monoclinic BCo$_{2}$Fe$_{2}$ (space group C2/m, monoclinic) / DFT-r2SCAN / density 8.01 g/cm³ / energy relative to competing phases 71 meV/atom / energy of cohesion 5.17 eV per atom / DOS(E$_{F}$) 0.48 per eV per atom
tetragonal BiK$_{15}$O$_{20}$P$_{4}$ (space group I$\bar{4}$, tetragonal) / DFT-r2SCAN / density 2.95 g/cm³ / energy of cohesion 4.30 eV per atom
TiCr2Al (space group Fm-3m) / DFT-r2SCAN / density 5.06 g/cm³ / energy relative to competing phases 108 meV/atom / energy of cohesion 3.93 eV per atom / DOS(E$_{F}$) 1.13 per eV per atom
spinel Fe$_{2}$MnO$_{4}$ (space group Fd$\bar{3}$m, cubic) / r2SCAN+U+rVV10 / density 4.97 g/cm³ / energy relative to competing phases -35 meV/atom; vs observed: density = 5 g/cm³ (spinel, X-ray density)
orthorhombic CuFrSeTe$_{3}$ (space group P2$_{1}$2$_{1}$2$_{1}$, orthorhombic) / r2SCAN+rVV10 / density 6.02 g/cm³
SiTeS4 (space group I4/mcm) / r2SCAN+rVV10 / density 3.24 g/cm³ / energy relative to competing phases 271 meV/atom / energy of cohesion 3.38 eV per atom / DOS(E$_{F}$) 0.03 per eV per atom
orthorhombic Bi$_{2}$CsNa$_{2}$Y (space group Pbcm, orthorhombic) / DFT-r2SCAN / density 4.81 g/cm³ / energy relative to competing phases 28 meV/atom / energy of cohesion 2.64 eV per atom
triclinic NbNi$_{2}$O$_{6}$Sc (space group P$\bar{1}$, triclinic) / r2SCAN+U / density 5.41 g/cm³ / energy relative to competing phases 28 meV/atom
triclinic BO$_{3}$Sc (space group P$\bar{1}$, triclinic) / DFT-r2SCAN / density 3.68 g/cm³ / energy of cohesion 6.84 eV per atom; vs observed: BO3Sc (calcite, R-3c): density = 3.47 g/cm³ (X-ray)
orthorhombic FeIn$_{2}$O$_{6}$V (space group Pca2$_{1}$, orthorhombic) / r2SCAN+U / density 6.06 g/cm³ / energy relative to competing phases 50 meV/atom
InGaSe3 (space group P61) / r2SCAN+rVV10 / density 5.27 g/cm³ / energy of cohesion 3.45 eV per atom
monoclinic O$_{4}$SnTi$_{2}$ (space group P2$_{1}$/c, monoclinic) / r2SCAN+U+rVV10 / density 5.54 g/cm³ / energy relative to competing phases 284 meV/atom